Formula; System; Method; Result; lab value
zinc-blende Si0.5Ge0.5; -1% isotropic strain within the (001) plane; Tersoff (force field); "ΔE vs. the undeformed cell 2.065 meV per atom; avg. in-plane stress (+ = tension) -1.570 GPa"; -
alpha-LaC2; at a pressure of 4 GPa; DFT-PBEsol; "a-axis lattice constant 3.835 Å; lattice parameter c 6.476 Å; ρ 5.681 g/cc; mean nearest-neighbour distance 1.726 Å; d_min(C–first shell) 1.293 Å; d_max from C to its first coordination shell 1.293 Å"; "LaC2 (body-centred tetragonal, I4/mmm) at ambient pressure: a = 3.94, c = 6.572 Å; LaC2 (tetragonal, I4/mmm) at ambient pressure: density = 5.29 g/cm³ (298 K)"